{"formula": "cubic La₈GeSe₇", "sg": "Fm3̄m, #225", "xc": "r2SCAN+rVV10", "ε2^inter(0.5 eV)": 10, "ε2^inter(0.75 eV)": 2.8, "ε2^inter(1 eV)": 2.0, "ε2^inter(1.25 eV)": 1.5, "ε2^inter(1.5 eV)": 2.0, "ε2^inter(2 eV)": 4.5}
{"formula": "Au4SnBi2Sb", "sg": "I4/mmm", "xc": "r2SCAN+rVV10", "ε2^inter(3 eV)": 6.3, "ε2^inter(5 eV)": 3.2}
{"formula": "cubic LuNi₄Cd", "sg": "F4̄3m, #216", "xc": "r2SCAN", "ε2^inter(3 eV)": 9.1, "ε2^inter(5 eV)": 7.3}
{"formula": "trigonal LaMgPt₂Si₂", "sg": "P3̄m1, #164", "xc": "r2SCAN", "ε2^inter(3 eV)": 8.9, "ε2^inter(5 eV)": 8.7}
{"formula": "tetragonal Ca₂RuIr₃Ga₄", "sg": "P4̄m2, #115", "xc": "r2SCAN", "ε2^inter(3 eV)": 11, "ε2^inter(5 eV)": 4.7}
{"formula": "orthorhombic Ti₂Zn₃In₃", "sg": "Pmmm, #47", "xc": "r2SCAN", "ε2^inter(0.5 eV)": 11, "ε2^inter(0.75 eV)": 11, "ε2^inter(1 eV)": 14, "ε2^inter(1.25 eV)": 17, "ε2^inter(1.5 eV)": 22, "ε2^inter(2 eV)": 22}
{"formula": "rhombohedral Y₃Pt₈Au", "sg": "R3m, #160", "xc": "r2SCAN", "ε2^inter(0.5 eV)": 62, "ε2^inter(0.75 eV)": 44, "ε2^inter(1 eV)": 39, "ε2^inter(1.25 eV)": 30, "ε2^inter(1.5 eV)": 22, "ε2^inter(2 eV)": 24}
{"formula": "V6MnGe", "sg": "Pm-3", "xc": "r2SCAN", "ε2^inter(3 eV)": 20, "ε2^inter(5 eV)": 11}
{"formula": "HfNbMoIr", "sg": "F-43m", "xc": "r2SCAN", "ε2^inter(3 eV)": 27, "ε2^inter(5 eV)": 13}
{"formula": "rhombohedral La₂CoAu", "sg": "R3̄m, #166", "xc": "r2SCAN", "ε2^inter(3 eV)": 8.7, "ε2^inter(5 eV)": 5.1}
{"formula": "monoclinic Mg₄RhBi", "sg": "C2/c, #15", "xc": "r2SCAN", "ε2^inter(0.5 eV)": 32, "ε2^inter(0.75 eV)": 30, "ε2^inter(1 eV)": 19, "ε2^inter(1.25 eV)": 15, "ε2^inter(1.5 eV)": 19, "ε2^inter(2 eV)": 19}
{"formula": "V5Sb", "sg": "Cmmm", "xc": "r2SCAN", "ε2^inter(3 eV)": 25, "ε2^inter(5 eV)": 8.9}